DFT results

| Crystal | Method | d$_{min}$(C–Ir), adsorbate C to surface Ir [angstrom] | Largest C-N bond length inside the adsorbate [angstrom] | C–H bond length in the adsorbate [angstrom] |
|---|---|---|---|---|
| CH$_{3}$NC* on Al/Ir-terminated IrAl(110) | rev-vdW-DF2 | 1.91 | 1.41 | 1.10 |